DFT results

According to DFT-LDA, Sr2MnFeO6 [P4/mmm] (remark: doubtful: it includes the strain energy of another functional's geometry) has a formation energy per atom of -2.4 eV/atom.
According to PET-OMat-S (machine-learned potential), Pb2NiMoO6 [Fm-3m] has a G_VRH of 56.97 GPa, a Hill-averaged Young's modulus of 150.4 GPa, a C11 of 203.2 GPa, a C12 of 107.4 GPa, a C44 of 63.99 GPa and a Poisson's ratio (Voigt–Reuss–Hill average) of 0.320.